Compound & System & Method & Remark & Change in apparent activation energy relative to the clean surface, both measured from the gas phase [eV] \\
\hline
SiH2Cl2* → SiH2Cl* + Cl* on Co/Si-terminated CoSi(100) with 0.6 iPr-dad per nm² & 1.56 nm² cell, iPr-dad: 1,4-diisopropyl-1,4-diazabutadiene & rev-vdW-DF2 & this method missed its lab check on clean surfaces' barriers; the barrier may be far too high, as the path may not begin at the reactant's lowest pose; the clean surface's value is doubtful; the clean surface's cell may differ in width & -0.20 \\